{"compound": "GaGeO3", "space_group": "P-31m", "method": "ensemble Monte Carlo (on r²SCAN's valleys corrected by HSE06)", "average electron velocity over the first 50 nm at 100 kV/cm [10⁷ cm/s]": 1.44, "v_drift (electrons, F = 100 kV/cm) [10⁷ cm/s]": 1.53}
{"compound": "Mg2CdZn2Se5", "space_group": "Imm2", "method": "ensemble Monte Carlo (on r²SCAN's valleys corrected by HSE06)", "average electron velocity over the first 50 nm at 100 kV/cm [10⁷ cm/s]": 2.73, "v_drift (electrons, F = 100 kV/cm) [10⁷ cm/s]": 1.22}
{"compound": "CuPt-ordered InGaP2", "space_group": "R3m", "method": "ensemble Monte Carlo (on r²SCAN's valleys corrected by HSE06)", "average electron velocity over the first 50 nm at 100 kV/cm [10⁷ cm/s]": 4.12, "v_drift (electrons, F = 100 kV/cm) [10⁷ cm/s]": 1.11}
{"compound": "Cu2MgSiSe3S", "space_group": "Cm", "system": "bands: hse06, direction: fastest, kelvin: 300, field: 100, length: 50, height: 1.2", "method": "ensemble Monte Carlo (on r²SCAN's valleys corrected by HSE06, with an input set by hand)", "remark": "with an input chosen by hand", "average electron velocity over the first 50 nm at 100 kV/cm [10⁷ cm/s]": 2.44, "Monte Carlo electron mobility along the field [cm²/Vs]": 790}
{"compound": "SrZn2O3", "space_group": "Cmc21", "system": "bands: hse06, direction: fastest, kelvin: 300, field: 100, length: 50, height: 1.37", "method": "ensemble Monte Carlo (on r²SCAN's valleys corrected by HSE06, with an input set by hand)", "remark": "with an input chosen by hand", "average electron velocity over the first 50 nm at 100 kV/cm [10⁷ cm/s]": 0.93, "Monte Carlo electron mobility along the field [cm²/Vs]": 160}
{"compound": "MgHgGe2P4", "space_group": "I-4", "system": "bands: hse06, direction: fastest, kelvin: 300, field: 100, length: 50, height: 0.4", "method": "ensemble Monte Carlo (on r²SCAN's valleys corrected by HSE06, with an input set by hand)", "remark": "with an input chosen by hand", "average electron velocity over the first 50 nm at 100 kV/cm [10⁷ cm/s]": 4.25, "Monte Carlo electron mobility along the field [cm²/Vs]": 2200}
{"compound": "Zn2Sn2As3P", "space_group": "C2", "method": "ensemble Monte Carlo (on r²SCAN's valleys corrected by HSE06)", "average electron velocity over the first 50 nm at 100 kV/cm [10⁷ cm/s]": 5.87, "v_drift (electrons, F = 100 kV/cm) [10⁷ cm/s]": 0.64}
{"compound": "ZnIn2SnP4", "space_group": "I-42m", "method": "ensemble Monte Carlo (on r²SCAN's valleys corrected by HSE06)", "average electron velocity over the first 50 nm at 100 kV/cm [10⁷ cm/s]": 4.02, "v_drift (electrons, F = 100 kV/cm) [10⁷ cm/s]": 0.94}
{"compound": "MgZn2P2", "space_group": "P-3m1", "method": "ensemble Monte Carlo (on r²SCAN's valleys corrected by HSE06)", "remark": "with couplings borrowed from higher states", "average electron velocity over the first 50 nm at 100 kV/cm [10⁷ cm/s]": 1.42, "v_drift (electrons, F = 100 kV/cm) [10⁷ cm/s]": 1.33}
{"compound": "Ba2ZnAs2", "space_group": "Ibam", "method": "ensemble Monte Carlo (on r²SCAN's valleys corrected by HSE06)", "average electron velocity over the first 50 nm at 100 kV/cm [10⁷ cm/s]": 0.40, "v_drift (electrons, F = 100 kV/cm) [10⁷ cm/s]": 0.41}
{"compound": "AlSiSe3", "space_group": "P-31m", "method": "ensemble Monte Carlo (on r²SCAN's valleys corrected by HSE06)", "average electron velocity over the first 50 nm at 100 kV/cm [10⁷ cm/s]": 2.14, "v_drift (electrons, F = 100 kV/cm) [10⁷ cm/s]": 0.86}
{"compound": "Ag2CdSiSe3S", "space_group": "Cm", "method": "ensemble Monte Carlo (on r²SCAN's valleys corrected by HSE06)", "remark": "with imaginary phonons left out", "average electron velocity over the first 50 nm at 100 kV/cm [10⁷ cm/s]": 3.00, "v_drift (electrons, F = 100 kV/cm) [10⁷ cm/s]": 0.94}